AlTa(010) in Cmmm, 19.0-Å-thick slab by r2SCAN meta-GGA → average DOS within approximately ±0.2 eV of the Fermi level 0.497 states/eV per atom
ordered CuTe₀.₅Se₀.₅ in P6̄m2 by DFT (PBEsol) → average DOS within approximately ±0.2 eV of the Fermi level 0.580 states/eV per atom
CuO₂Sn in P4mm, nanosheet, N = 4 layers by DFT-LDA (remark: doubtful) → average DOS within approximately ±0.2 eV of the Fermi level 0.370 states/eV per atom
TiSbSe2Te2 in Pm, sheet, 1 layer by PBE+D3(BJ) → average DOS within approximately ±0.2 eV of the Fermi level 0.350 states/eV per atom
RuRhCoAl3 in Amm2, (010) surface, 6.2 Å film by DFT (PBE) → average DOS within approximately ±0.2 eV of the Fermi level 0.774 states/eV per atom
cubic zirconium nitride(110), 6.4-Å-thick slab by DFT-LDA → average DOS within approximately ±0.2 eV of the Fermi level 0.430 states/eV per atom
ordered W₀.₅Mo₀.₅(100) in Cmmm, 7.9-Å-thick slab by DFT (PBE) → average DOS within approximately ±0.2 eV of the Fermi level 1.285 states/eV per atom
BC₂Sc₂, thin (110)-oriented layer, ~9 Å thick by DFT (PBE) → average DOS within approximately ±0.2 eV of the Fermi level 0.316 states/eV per atom
dhcp potassium(101̄0) in P6₃/mmc, 12.2-Å-thick slab by r2SCAN meta-GGA → average DOS within approximately ±0.2 eV of the Fermi level 0.751 states/eV per atom
WC-type chromium monocarbide by PW91 → average DOS within approximately ±0.2 eV of the Fermi level 0.325 states/eV per atom, avg. Fermi velocity v_F 3.772 10⁵ m/s
BiIn₂Sb in P4mm, nanosheet, N = 4 layers by PBE+D3(BJ) (remark: doubtful) → average DOS within approximately ±0.2 eV of the Fermi level 0.244 states/eV per atom
NiAs-type SnCu in P63/mmc, (10-10) surface, 3.6 Å film by DFT-LDA → average DOS within approximately ±0.2 eV of the Fermi level 0.519 states/eV per atom
LaCu2Ge2 in I4/mmm, (100) surface, 8.5 Å film by DFT (PBEsol) → average DOS within approximately ±0.2 eV of the Fermi level 0.523 states/eV per atom
CrFeTe₂ in Imm2 by AM05 → average DOS within approximately ±0.2 eV of the Fermi level 0.854 states/eV per atom, spin polarisation near the Fermi level -30.31 %, largest single-site spin moment (m_max) 3.604 Bohr magnetons
MoTa(010) in Cmmm, 7.0-Å-thick slab by DFT (PBE) → average DOS within approximately ±0.2 eV of the Fermi level 1.020 states/eV per atom
RuCoSi2 in P21, (001) surface, 4.6 Å film by DFT-LDA → average DOS within approximately ±0.2 eV of the Fermi level 0.735 states/eV per atom
W3Mo2 in C2/m, (100) surface, 19.5 Å film by DFT-LDA → average DOS within approximately ±0.2 eV of the Fermi level 0.696 states/eV per atom
Hf₂Se₄Te₂Zr in C2/m by DFT-LDA → average DOS within approximately ±0.2 eV of the Fermi level 0.181 states/eV per atom
ZrPtGe2 in Pmn21, (100) surface, 4.1 Å film by DFT (PBE) → average DOS within approximately ±0.2 eV of the Fermi level 0.548 states/eV per atom
N₂NbV in P3m1 by DFT (PBEsol) → average DOS within approximately ±0.2 eV of the Fermi level 0.554 states/eV per atom, avg. Fermi velocity v_F 2.655 10⁵ m/s
SnMoS2Se2 in Pm, sheet, 2 layers by DFT (PBE) → average DOS within approximately ±0.2 eV of the Fermi level 0.338 states/eV per atom
ordered Hf₀.₅Ti₀.₅C(110) in P4/mmm, 8.9-Å-thick slab by LDA (VWN) → average DOS within approximately ±0.2 eV of the Fermi level 0.179 states/eV per atom
MnRbSb(100) in P4/nmm, 4.6-Å-thick slab by DFT (PBEsol) (remark: not the ground state) → average DOS within approximately ±0.2 eV of the Fermi level 0.582 states/eV per atom, spin polarisation near the Fermi level 1.68 %, largest single-site spin moment (m_max) 3.493 Bohr magnetons
PdS₅SeTa₂ in Cm by DFT-LDA (remark: doubtful: the k-mesh, or the interpolation on it, may be too coarse) → average DOS within approximately ±0.2 eV of the Fermi level 0.141 states/eV per atom
tetragonal As₂BaNi₂ by DFT (PBEsol) → average DOS within approximately ±0.2 eV of the Fermi level 0.760 states/eV per atom
Mg₂Zn(001) in C2/c, 7.5-Å-thick slab by DFT-LDA → average DOS within approximately ±0.2 eV of the Fermi level 0.421 states/eV per atom
Ge₂NiPd in Pmn2₁ by r2SCAN meta-GGA → average DOS within approximately ±0.2 eV of the Fermi level 0.267 states/eV per atom
C₆Ti₅W(100) in C2/m, 19.2-Å-thick slab by r2SCAN meta-GGA → average DOS within approximately ±0.2 eV of the Fermi level 0.245 states/eV per atom
Co₃Ge₂(112̄0) in P6̄m2, 7.9-Å-thick slab by r²SCAN+rVV10 → average DOS within approximately ±0.2 eV of the Fermi level 0.723 states/eV per atom, spin polarisation near the Fermi level -34.10 %, largest single-site spin moment (m_max) 1.714 Bohr magnetons
hexagonal close-packed lead(101̄0), 17.9-Å-thick slab by DFT (PBEsol) → average DOS within approximately ±0.2 eV of the Fermi level 0.575 states/eV per atom
L11 PtAg in R-3m, (11-20) surface, 6.9 Å film by DFT (PBE) (remark: doubtful) → average DOS within approximately ±0.2 eV of the Fermi level 0.496 states/eV per atom
AlAsBa₂ in Amm2 by DFT (PBE) → average DOS within approximately ±0.2 eV of the Fermi level 0.553 states/eV per atom, avg. Fermi velocity v_F 2.861 10⁵ m/s, Voigt–Reuss–Hill shear modulus 17.05 GPa, isotropic Young's modulus in the Voigt–Reuss–Hill (VRH) scheme 42.72 GPa, VRH Poisson's ratio 0.253, longitudinal wave speed c_L in a polycrystal 3.360 km/s